MnAt$_{2}$ [C2/m], neutral point defect Li$_{i}$, 36-atom supercell by r²SCAN+rVV10 (remark: doubtful) -> net spin moment of the cell 0.000 μB, largest spin moment on one atom 4.621 μB
Cs2US4 [I4/mmm, tetragonal], U-site Ta (Ta_U), 1 out of 5 by M05 (remark: doubtful) -> net spin moment of the cell 1 μB
Ga$_{7}$N$_{2}$P$_{3}$As$_{2}$ [P1], neutral point defect N$_{i}$, 28-atom supercell by MS-PBEl -> net spin moment of the cell 1 μB, largest spin moment on one atom 0.289 μB
Ba$_{3}$LaRu$_{2}$O$_{9}$ [P6$_{3}$/mmc], neutral point defect Ag$_{i}$, 30-atom supercell by HSE06 -> net spin moment of the cell 5 μB, largest spin moment on one atom 1.098 μB
CuRhF$_{6}$ [P$\bar{3}$1c], neutral point defect V$_{Cu}$, 48-atom supercell by r²SCAN+D3(BJ)-ATM -> net spin moment of the cell 13 μB, largest spin moment on one atom 0.955 μB
Cs$_{2}$PtF$_{6}$ [P$\bar{3}$m1], point defect Sr$_{Cs}$, with 16.7% strontium by AM05 -> net spin moment of the cell 1 μB, largest spin moment on one atom 0.200 μB
monoclinic ZrO2 [P21/c], Bi substituting for Zr, 1 in 16 by r²SCAN+D3(BJ)-ATM -> net spin moment of the cell 1 μB, largest spin moment on one atom 0.160 μB
Mo$_{3}$VSe$_{8}$ [P$\bar{6}$m2], neutral point defect v$_{Se}$ (site 4 of 4), 36-atom supercell by HISS -> net spin moment of the cell 3.02 μB, largest spin moment on one atom 1.326 μB
zinc-blende SiGe [F-43m], Li substituting for Si, 1 in 27 by r²SCAN+rVV10 (remark: doubtful: the moment doesn't fit the electron count, so bands are partly filled on this k-mesh) -> net spin moment of the cell 1.25 μB, largest spin moment on one atom 0.100 μB
3R β-CuCNS [R3m], point defect Ni$_{Cu}$, 1/8 substitution by r²SCAN -> net spin moment of the cell 0.997 μB, largest spin moment on one atom 0.722 μB
2H-AgNiO2 [P63/mmc], neutral O vacancy, 32-atom cell by r²SCAN+rVV10 -> net spin moment of the cell 8 μB
VSe$_{2}$, neutral point defect v$_{Se}$ in a sheet, 36-atom supercell by optPBE-vdW (remark: doubtful: the moment doesn't fit the electron count, so bands are partly filled on this k-mesh) -> net spin moment of the cell 5.415 μB, largest spin moment on one atom 0.634 μB